Simulation summary

We ran HSE06 on a Mn substitutional on Hf in monoclinic HfO2 [P21/c, No. 14] (net magnetization 5 μB (q = +2), 4 μB (q = +1)) (remark: the spin is unsure; the host also self-traps holes; such energies were too low in their lab check) and found that its vertical hole photoionization energy of the defect in charge state +2 is 1.29 eV.
When Os on C's site in C [Fd-3m] (net spin 0 μB at charge 0 and 1 μB at charge -1) is calculated with HSE06 (remark: such energies were too low in their lab check), the vertical absorption energy for exciting an electron from the defect at charge -1 to the conduction band is 0.56 eV and the Eem for hole capture at q = -1 (vertical, if radiative) is 4.74 eV.
When a Te substitutional on O in monoclinic ZrO2 (O site, CN = 3 (Zr), d_avg = 2.09 Å, M = 0 μB (q = +8), 1 μB (q = +7)) is calculated with HISS (remark: it has rearranged away from the named sites; one charge is never the lowest (negative U); an unsure charge correction; the host also self-traps holes; such values missed their lab check), the vertical hole photoionization energy of the defect in charge state +8 is 4.92 eV.
We ran HSE06 on a W substitutional on Hf in ZrHfO4 [Pc, No. 7] (net magnetization 1 μB (q = -3), 0 μB (q = -4)) (remark: such energies were too low in their lab check) and found that its vertical absorption energy for exciting an electron from the defect at charge -4 to the conduction band is 1.43 eV.
We ran HISS on interstitial B in 4H-SiC [P63mc] (net spin 1 μB at charge 0 and 0 μB at charge -1) (remark: one charge is never the lowest (negative U); such values missed their lab check) and found that its vertical absorption energy for exciting an electron from the defect at charge -1 to the conduction band is 1.90 eV and its Eem for hole capture at q = -1 (vertical, if radiative) is 1.78 eV.
When a S substitutional on N in beta-Si3N4 [P63/m, No. 176] (N site, CN = 3 (Si), d_avg = 1.73 Å, M = 0 μB (q = +1), 1 μB (q = 0)) is calculated with HSE06 (remark: one charge is never the lowest (negative U); such energies were too low in their lab check), the vertical absorption energy for exciting an electron from the defect at charge 0 to the conduction band is 4.31 eV and the Eem for hole capture at q = 0 (vertical, if radiative) is 1.46 eV.
We ran r2SCAN on Te at a substitutional site complexed with a Si vacancy in diamond cubic Si (net magnetization 2 μB (q = 0), 1 μB (q = -1)) (remark: the spin is unsure; such energies were too low in their lab check) and found that its vertical absorption energy for exciting an electron from the defect at charge -1 to the conduction band is 0.23 eV and its Eem for hole capture at q = -1 (vertical, if radiative) is 0.54 eV.
When a Zr substitutional on La in hexagonal La2O3 (net magnetization 1 μB (q = 0), 0 μB (q = -1)) is calculated with DD-r2SCAN (remark: such values missed their lab check), the vertical absorption energy for exciting an electron from the defect at charge -1 to the conduction band is 1.56 eV.
We ran DD-r2SCAN on a Hf substitutional on Al in alpha-Al2O3 [R-3c, No. 167] (net magnetization 0 μB (q = -1), 1 μB (q = -2)) (remark: such values missed their lab check) and found that its vertical absorption energy for exciting an electron from the defect at charge -2 to the conduction band is 2.59 eV and its Eem for hole capture at q = -2 (vertical, if radiative) is 7.56 eV.
When a N monovacancy in sinoite (Si2N2O) (net magnetization 0 μB (q = -1), 1 μB (q = -2)) is calculated with HISS (remark: such values missed their lab check), the vertical absorption energy for exciting an electron from the defect at charge -2 to the conduction band is 1.64 eV and the Eem for hole capture at q = -2 (vertical, if radiative) is 5.79 eV.
We ran DD-r2SCAN on Si on Ga's site next to a vacancy of O in InGaZnO4 [P2/m] (with its cations ordered, on the O site with 1 Ga + 3 In neighbours at a mean 2.15 Å, net spin 0 μB at charge +3 and 1 μB at charge +2) (remark: one charge is never the lowest (negative U); the pair isn't bound at some charges; such values missed their lab check) and found that its vertical absorption energy for exciting an electron from the defect at charge +2 to the conduction band is 1.83 eV and its Eem for hole capture at q = +2 (vertical, if radiative) is 2.25 eV.
We ran r2SCAN on a Ru substitutional on Ga in zinc-blende GaAs (net magnetization 1 μB (q = 0), 2 μB (q = -1)) (remark: the spin is unsure; such energies were too low in their lab check) and found that its vertical absorption energy for exciting an electron from the defect at charge -1 to the conduction band is 0.15 eV and its Eem for hole capture at q = -1 (vertical, if radiative) is 0.80 eV.
When Fe on In's site in bixbyite In2O3 [Ia-3] (on the In site with 6 O neighbours at a mean 2.18 Å, net spin 3 μB at charge +2 and 4 μB at charge +1, in a metastable form at charge +1) is calculated with DD-r2SCAN (remark: the host also self-traps holes; such values missed their lab check), the vertical hole photoionization energy of the defect in charge state +2 is 1.68 eV.
When N on Al's site in wurtzite AlN [P63mc] (net spin 1 μB at charge -1 and 2 μB at charge -2) is calculated with HSE06 (remark: such energies were too low in their lab check), the vertical absorption energy for exciting an electron from the defect at charge -2 to the conduction band is 3.71 eV and the Eem for hole capture at q = -2 (vertical, if radiative) is 1.89 eV.
When an As substitutional on O in monoclinic Ga2O3 (O site in a shell of 3 Ga, mean radius 1.87 Å, charge states +1 and 0 with net moments of 0 μB and 1 μB respectively, the 0 state being metastable) is calculated with r2SCAN (remark: one charge is never the lowest (negative U); such energies were too low in their lab check), the vertical absorption energy for exciting an electron from the defect at charge 0 to the conduction band is 1.90 eV.
When Ga on N's site in wurtzite GaN [P63mc] (net spin 1 μB at charge -1 and 0 μB at charge -2) is calculated with HISS (remark: such values missed their lab check), the vertical absorption energy for exciting an electron from the defect at charge -2 to the conduction band is 1.05 eV and the Eem for hole capture at q = -2 (vertical, if radiative) is 3.01 eV.
We ran r2SCAN on Ir at a substitutional site in α-Ge (net magnetization 1 μB (q = 0), 0 μB (q = -1)) (remark: the spin is unsure; one charge would lose its carrier to a band; such energies were too low in their lab check) and found that its vertical absorption energy for exciting an electron from the defect at charge -1 to the conduction band is 0.18 eV and its Eem for hole capture at q = -1 (vertical, if radiative) is 0.27 eV.